DFT results

crystal & space group & system & method & result \\
\hline
Br2 Ge1 La2 & - & free-standing 2D crystal, in-plane εxx = εyy = +1.6% & DFT (LDA) & total energy per atom referenced to zero strain 3.640 meV atom⁻¹; mean in-plane 2D stress (positive = tensile) 1.169 N/m \\
CaNiGeH & P4/nmm & +1% biaxial strain in the (100) plane, other dimensions held & PET-OMat-S (machine-learned potential) & total energy per atom referenced to zero strain 1.156 meV atom⁻¹; mean in-plane normal stress in the tension-positive convention 1.220 GPa \\
Ge1 Pd2 Si1 & P4mm, No. 99 & applied [110]–[001] shear of +1.5% & SevenNet-0 (machine-learned potential) & total energy per atom referenced to zero strain -0.489 meV atom⁻¹; shear stress component -0.559 GPa \\
La2O3 & P6/mmm & -1% biaxial strain in the (0001) plane & DFT-PBEsol & total energy per atom referenced to zero strain 2.614 meV atom⁻¹; mean in-plane normal stress in the tension-positive convention -1.718 GPa \\
elpasolite (dipotassium sodium aluminum hexafluoride) & - & -2% (111) biaxial strain & DFT-PBEsol & total energy per atom referenced to zero strain 3.226 meV atom⁻¹; mean in-plane normal stress in the tension-positive convention -1.984 GPa \\
F1 Mg2 Sc1 Se3 & P-6m2, No. 187 & -1.5% (0001) biaxial strain & CHGNet 0.3.0 (machine-learned potential) & total energy per atom referenced to zero strain 3.329 meV atom⁻¹; mean in-plane normal stress in the tension-positive convention -1.960 GPa \\
Ge2 Ir1 Ni3 Si2 & Pm, No. 6 & +3% (001) biaxial strain & MACE-MPA-0 (machine-learned potential) & total energy per atom referenced to zero strain 15.43 meV atom⁻¹; mean in-plane normal stress in the tension-positive convention 5.792 GPa \\
Al3 As6 B2 Ga1 & Cm, No. 8 & -1.5% biaxial (001) strain at constant perpendicular cell length & PET-OMat-S (machine-learned potential) & total energy per atom referenced to zero strain 5.362 meV atom⁻¹; mean in-plane normal stress in the tension-positive convention -2.964 GPa \\